First-principles data

(11-20)-oriented YAgAl surface (P-6m2, #187), 6.9 Å thick film by PBEsol (remark: doubtful: the cells may differ in a second way, such as a distortion that only some of them made, so their differences needn't come from the stated change) → work function Φ 3.9 eV
(010)-oriented YNiZn3 surface (P21/m, #11), 4.0 Å thick film by HSE06 → work function Φ 3.4 eV
(110)-oriented Pt4Cu surface (I4/m, #87), 4.3 Å thick film by r2SCAN → work function Φ 5.6 eV
(110)-oriented TaMoN surface (P4/nmm, #129), 8.7 Å thick film by r2SCAN → work function Φ 3.7 eV
ZrTiSe2Te2, neutral antisite titanium on the tellurium sublattice (TiTe) in a sheet, simulation box of 36 atoms by r2SCAN (remark: doubtful) → work function Φ 4.7 eV
LaCrAs2, thin (11-20)-oriented layer, thickness t ≈ 8 Å (ordered-cell indices), Y substitution at the outermost La sites by HSE06 → work function Φ 3.8 eV
AuBi2As, thin (11-20)-oriented layer, thickness t ≈ 10 Å (ordered-cell indices), Cu substitution at the outermost Au sites by r2SCAN → work function Φ 4.4 eV
(001)-oriented YPdGe2 surface (Cmcm, #63), 4.3 Å thick film by PBEsol → work function Φ 4.3 eV
YCr2O6 (P-31m), (11-20) surface, 9.8 Å film by PBEsol → work function Φ 5.3 eV
(10-10)-oriented YGa3Al2 surface (P-3m1, #164), 3.9 Å thick film by HSE06 → work function Φ 4.3 eV
(10-10)-oriented Mg3Y3Ir2Au surface (P-62m, #189), 12.7 Å thick film by optB88-vdW → work function Φ 3.1 eV
HfTaSe2Te2 (Cm, #8), atomically thin sheet, 2-layer-thick film by optB86b-vdW (remark: doubtful) → work function Φ 4.6 eV